Simulation summary

ωB97M-V//r²SCAN+rVV10 run on hydroxyl-terminated α-Al₂O₃(0001), 15.3 bridging OH per nm², reaction O-H* + O-SiH(NMe2)2* → (O)2SiH(NMe2)* + HNMe2 (later ligand exchange; following O-H* + SiH(NMe2)3 → O-SiH(NMe2)2* + HNMe2; the grafted Si is bonded to one O of the surface), 1.37 nm² cell (remark: not checked against measurements; other bonds change too) finished: reaction energy (to the separated products) = 0.65 eV
binary-encounter-Bethe (BEB) theory on G0W0 levels//ωB97X-D3(BJ) run on gaseous BMe3(PMe3), name: trimethyl(trimethylphosphine)boron (remark: not checked against measurements) finished: total electron-impact ionization cross section at 70 eV = 26.2 Å², total electron-impact ionization cross section at 100 eV = 25.0 Å², total electron-impact ionization cross section at 200 eV = 19.3 Å², total electron-impact ionization cross section at 500 eV = 11.0 Å², total electron-impact ionization cross section at 1000 eV = 6.62 Å²
RPBE on r²SCAN geometries run on Au (space group Fm-3m), Ir migration by the vacancy mechanism, on Au's site, paired with a vacancy of Au (remark: the same calculation in r2SCAN missed its lab check on differences between solutes) finished: activation energy of diffusion with equilibrium vacancies = 1.70 eV, activation energy of diffusion at a fixed vacancy concentration = 1.42 eV
PBEsol ΔSCF on r²SCAN+rVV10 geometries run on monoclinic HfO₂(-111) fluorinated to 18.3 F atoms/nm², surface F atom (bonded to 2 Hf; 1.4 Å below the adsorbate-free surface's top heavy atom) beside intact adsorbed Hf(NEtMe)4, coverage 0.76 per nm² (remark: its lab check passed, but had no case like this; the surface is metastable, as it has a lower form; a bond of the surface opens) finished: core-level F 1s binding energy (from the vacuum level of the adsorbate-free surface, calibrated to one measured line) = 692.76 eV
HSE06 run on tetragonal SrTiO3 (space group I4/mcm), Os on Ti's site, charge -1, spin 1/2, about C4h symmetry, nucleus: Ti with 6 O at 1.85 to 2.02 Å, 3.87 Å from the atom with the most spin, mean of 2 alike (remark: not checked against measurements; some of the distortion may be the host's own) finished: quadrupole coupling eQVzz/h of ⁴⁷Ti = -12.1 MHz, field-gradient asymmetry η = 0.00
PBEsol run on dehydroxylated α-quartz SiO₂(0001) with a siloxane-bridge termination, band of the antisymmetric Si-O stretch of O bonded to two Si (one mode per cell) at the reacting site after the step SiMe3(NMe2) → SiMe3* + NMe2*, 1.4 nm² cell (remark: not checked against measurements; the product may have lower forms) finished: infrared intensity (per cell, field normal to the surface) = 180 km/mol
binary-encounter-Bethe (BEB) theory on G0W0 levels//ωB97X-D3(BJ) run on gaseous MoOCl(OiPr), name: chloro(isopropoxo)oxomolybdenum (remark: not checked against measurements) finished: electron-impact ionization rate coefficient (Maxwellian electrons, kT = 2 eV) = 4.3e-16 m³/s, electron-impact ionization rate coefficient (Maxwellian electrons, kT = 3 eV) = 3.6e-15 m³/s, electron-impact ionization rate coefficient (Maxwellian electrons, kT = 5 eV) = 2.5e-14 m³/s, electron-impact ionization rate coefficient (Maxwellian electrons, kT = 10 eV) = 1.3e-13 m³/s
HSE06 run on monoclinic Al₃YN₄ (space group #8), Pt atom occupying an Y lattice site, an ordered alloy, with the pure elements as reservoirs (remark: a hybrid suits this metal reservoir poorly; not checked against measurements) finished: formation energy with Fermi level at valence band top (charge -2) = 10.38 eV, formation energy with Fermi level at valence band top (charge -3) = 14.05 eV
r²SCAN run on amorphous phase of In-Ga-Zn-O with 2:3:1 cation stoichiometry, O atom (bonded to 2 Ga and 1 Zn; 2.46 Å from the defect) at interstitial H (charge -1; as H on metal; nearest metals Zn at 1.6 Å, Ga at 1.7 Å, Ga at 3.2 Å, Ga at 3.5 Å and Zn at 3.6 Å) (remark: such values missed their lab check; a learned potential made the glass; usually not the lowest form at this charge) finished: quadrupole coupling C_Q of ¹⁷O = 6.04 MHz, field-gradient asymmetry η = 0.18
PBEsol ΔSCF on r²SCAN+rVV10 geometries run on bare Mo(110), Hf atom (in C14H20HfO; bonded to O, H and 7 C, and to Mo of the surface) of reacted Hf(MeCp)2Me(OMe) (rearranged), coverage 0.65 per nm² (remark: its lab check passed, but had no case like this; its calibration, in a metal, may not carry over; other products may be lower; less sure for a transition metal in a compound) finished: core-level Hf 4f7/2 binding energy (from the Fermi level, calibrated to one measured line) = 15.15 eV
PBEsol run on p(2×2)-O on Ru(0001) at a quarter monolayer in hcp hollows, band of the C-H stretch of CH3 bonded to Al and Ru (the lower in wavenumber of 2 such; one mode per cell) at the reacting site after the step AlMe3 → AlMe2* + Me*, 1.0 nm² cell (remark: such values missed their lab check in r2SCAN+rVV10; the product may have lower forms) finished: harmonic wavenumber = 2776 cm-1
HISS run on bixbyite In₂O₃ (space group #206), indium–oxygen divacancy (Vac_In–Vac_O), on the In site with 6 O neighbours at a mean 2.19 Å, net spin 2 μB at charge +3 and 1 μB at charge +2 (remark: the same atoms are lower as another defect; the host itself traps this carrier about as well; this method missed its lab check) finished: transition level above valence band (+3/+2) = 0.87 eV, transition level below conduction band (+3/+2) = 2.68 eV
r²SCAN+rVV10//rev-vdW-DF2 run on Al(N(CH3)2)3 adsorbed on Al/Sc-terminated Al3Sc(111) precovered with 7.9 Br per nm², 2.03 nm² cell (remark: the same calculation in rev-vdW-DF2 missed its lab check on clean surfaces) finished: adsorption energy (negative if bound) = -0.77 eV
RPBE run on titanium grain-boundary diffusion along the CSL Σ5 (310)[001] symmetric tilt boundary in face-centred cubic iridium (remark: the same calculation in r2SCAN missed its lab check) finished: activation energy including any defect formation (along [001]) = 2.27 eV
r²SCAN on HSE06 geometries run on wurtzite AlN (space group P63mc), S on N's site next to Sc on Al's site, charge 0, spin 1/2, about Cs symmetry, nucleus: Al with 4 N at 1.84 to 1.91 Å, 3.1 Å from the atom with the most spin, mean of 2 alike (remark: the sign means little, as η is near 1) finished: quadrupole coupling eQVzz/h of ²⁷Al = -3.67 MHz
HSE06 run on near-interface Si vacancy bearing 2 H atoms in the Si₄O₅N₂/Si(001) stack, 3.4 Å into the Si from interface 1 (remark: one site in one model; a nearby site is lower; a lower state of another sort isn't counted; not checked against measurements) finished: binding energy (positive if bound) relative to 2 separate atoms of interstitial H 5.5 Å into the Si (Fermi level at the VBM of Si) = 3.30 eV, binding energy (positive if bound) relative to 2 separate atoms of interstitial H 5.5 Å into the Si (Fermi level at the CBM of Si) = 4.26 eV